Simulation summary

| Crystal | Symmetry | Method | Formation energy from the elements [eV atom⁻¹] |
|---|---|---|---|
| MgPtAs | F-43m | r2SCAN | -0.67 |